amorphous SiO₂ film surface with an areal OH density of 4.1/nm², reaction O-H* + WF6 → O-WF5* + HF at a full inhibitor layer of bis(dimethylamino)dimethylsilane (bound by SiMe2(NMe2)2 + H* → SiC4H12N* + C2H7N; 2.1 per nm²), less one molecule per cell,, 1.45 nm² periodic slab model by optB88-vdW//r2SCAN+rVV10 (remark: not checked against measurements; one patch of a glass that a learned potential made; the reference layer relaxed to a lower form; the slab has a lower form) → ETS − E(separated reactants) 0.58 eV, activation energy Ea referenced to the adsorbed state 1.17 eV, ΔETS, inhibited minus uninhibited surface, each at its best site 0.48 eV, ΔE, separated reactants → adsorbed products 0.28 eV, ΔE, separated reactants → separated products 0.33 eV